crystal  symmetry  system  theory  remark  result
HfZr5N6  P-6m2  -  PET-MAD-S 1.6 (machine-learned potential)  -  frequency of the lowest Γ-point optical mode (negative values denote imaginary frequencies) 75.59 cm-1
In4AlPBi4  I-4m2  -  PBEsol  -  frequency of the lowest Γ-point optical mode (negative values denote imaginary frequencies) 20.57 cm-1
TaOs2In  Fm-3m  -  HSE12s  -  frequency of the lowest Γ-point optical mode (negative values denote imaginary frequencies) 144.3 cm-1
alpha′-Ag3In  Pm-3m  +3.6% shear strain between [110] and [001]  PBEsol  -  frequency of the lowest Γ-point optical mode (negative values denote imaginary frequencies) 95.14 cm-1
Sn2InN  R-3m  -  MACE-MPA-0 (machine-learned potential)  -  frequency of the lowest Γ-point optical mode (negative values denote imaginary frequencies) -188.7 cm-1
CuAu-ordered CuInS2  P-4m2  -  LDA  -  frequency of the lowest Γ-point optical mode (negative values denote imaginary frequencies) 65.33 cm-1
PtGaF6  C2/m  -  r2SCAN+rVV10  -  frequency of the lowest Γ-point optical mode (negative values denote imaginary frequencies) 75.96 cm-1
2H-NbSe2  -  +4.5% biaxial strain in the (0001) plane, other dimensions held  rVV10  -  frequency of the lowest Γ-point optical mode (negative values denote imaginary frequencies) 12.63 cm-1
Ni2AgCuIn2  P3m1  -2% biaxial strain in the (11-20) plane  r2SCAN  -  frequency of the lowest Γ-point optical mode (negative values denote imaginary frequencies) 71.08 cm-1
MnWO4  P-1  -  r2SCAN  not the ground state  frequency of the lowest Γ-point optical mode (negative values denote imaginary frequencies) 88.85 cm-1
CaCuPtSi2  I-4m2  -1.2% biaxial strain in the (001) plane  HSEsol  -  frequency of the lowest Γ-point optical mode (negative values denote imaginary frequencies) 108.1 cm-1
LiAlC2O6  R-3  -  PBEsol  -  frequency of the lowest Γ-point optical mode (negative values denote imaginary frequencies) 229.8 cm-1; ⟨ε∞⟩ 2.905; isotropic average of the lattice thermal conductivity tensor at 300 K 9.566 W/m·K; κL perpendicular to c at 300 K 12.39 W/m·K; c-axis lattice thermal conductivity at 300 K 3.914 W/m·K; lattice thermal conductivity (κxx + κyy + κzz)/3 at 300 K with one isotope per element 9.612 W/m·K
Sc2HfIr2  P-3m1  -  LDA  -  frequency of the lowest Γ-point optical mode (negative values denote imaginary frequencies) 126.7 cm-1
SrBi2S6  P-31m  -  PBEsol  -  frequency of the lowest Γ-point optical mode (negative values denote imaginary frequencies) -25.75 cm-1
BaWO3  Pm-3m  -  MACE-MPA-0 (machine-learned potential)  -  frequency of the lowest Γ-point optical mode (negative values denote imaginary frequencies) 86.58 cm-1
Al5N2P2As  R3m  -3% uniaxial strain along [1-100]  PET-OMat-S (machine-learned potential)  -  frequency of the lowest Γ-point optical mode (negative values denote imaginary frequencies) 48.26 cm-1